With PBE, we obtain for In4As2NSb [Pm] (remark: doubtful: the cell and its end members may not have kept one structure) a formation energy referenced to the Pmm2 phases of In4As3Sb and In4N3Sb of 68.75 meV per atom.